compound & symmetry & system & functional & remark & IP [eV] \\
\hline
(0 1 0) BiAuSrSe$_3$ surface & No. 11 & 12.2 Å thin film & r2SCAN meta-GGA & - & 5.51 \\
Rb2LiRhBr6 & P-3m1 & (10-10) surface, 12.6 Å film & r2SCAN+rVV10 & - & 5.55 \\
(1 0 0) VAg$_2$KO$_4$ surface & No. 121 & 14.5 Å thin film & mBEEF & - & 5.62 \\
PbS2 & Pnnm & (010) surface, 10.5 Å film & MS2 & - & 4.38 \\
In$_4$ScN$_5$ & - & film, in (100) orientation,, thickness ≈ 7 Å, indexed as {310} in the underlying cubic cell, Y substituted for the outermost In & r2SCAN meta-GGA & - & 3.45 \\
(0 1 0) CdRb$_2$SbH surface & No. 11 & 4.7 Å thin film & r2SCAN meta-GGA & - & 2.62 \\
(11-20) Zn$_2$BeMgTe$_4$ surface & No. 156 & 6.4 Å thin film & r2SCAN meta-GGA & - & 5.78 \\
(1 1 0) CoLaC$_2$ surface & No. 38 & 11.8 Å thin film & DFT-LDA & - & 3.34 \\
HBiSe2O6 & - & neutral Se vacancy (site 1 of 2) in a sheet, 30-atom cell & r2SCAN meta-GGA & doubtful & 6.01 \\
SrAuP & P213 & (110) surface, 9.3 Å film & PBEsol+D3 & - & 2.12 \\
(0 1 0) monoclinic Cu$_2$SiS$_3$ surface & No. 9 & 16.6 Å thin film & HSE06 hybrid DFT & - & 6.06 \\
(0 0 1) beta-RbSiH$_3$ surface & - & 13.2 Å thin film & HSE06 hybrid DFT & - & 4.74 \\